short-circuited metal/ferroelectric/metal stack of wurtzite Al0.67Sc0.33N (0001) on Pt(111), topped by W(110), 8 cation planes thick, ordered alloy with zigzag chains of the rarer cation, fcc Pt and bcc W strained to fit the film, abrupt single-domain model, polarized toward the top interface by LDA on r2SCAN+rVV10 geometries (remark: not checked against measurements; an electrode reconstructed) => out-of-plane electric field in the film (negative if it opposes the polarization) -2.0 MV/cm
Al(CH3)3* → Al(CH3)2* + CH3* on Al3Ti(110) with Al termination and a N(CH3)2 precoverage of 3.6 per nm², 1.4 nm² cell by r2SCAN+rVV10//rev-vdW-DF2 (remark: the same calculation in rev-vdW-DF2 missed its lab check on clean surfaces' barriers; the layer rearranges into a higher form than its reference, and a lower one may exist; an adsorbed state may be short-lived; the barrier may be far too high, as the top wasn't joined to the reactant; no saddle, as the path falls straight to the products; further bonds break past the saddle) => energy of the proposed path's top above the separately adsorbed products 1.21 eV